{"formula": "InSbS", "sg": "C2/m", "case": "point defect Te_S, 1 in every 12 substituted", "xc": "HSE06+D3(BJ)", "computed widest gap near the Fermi level [eV]": 1.503, "computed gap between filled and empty levels [eV]": 1.503}
{"formula": "InGa3PAs3", "sg": "Pmm2", "xc": "HSE06", "computed widest gap near the Fermi level [eV]": 1.243, "computed gap between filled and empty levels [eV]": 1.243}
{"formula": "BaV3O8", "sg": "P21/m", "case": "La substituting for Ba, 1 in 4", "xc": "r2SCAN", "computed widest gap near the Fermi level [eV]": 1.485, "computed gap between filled and empty levels [eV]": 0.000}
{"formula": "Mg2Cd3Se5", "sg": "I-4m2", "case": "point defect As_Se (site 1 of 3), 1 in every 25 substituted", "xc": "mBEEF", "computed widest gap near the Fermi level [eV]": 1.797, "computed gap between filled and empty levels [eV]": 0.000}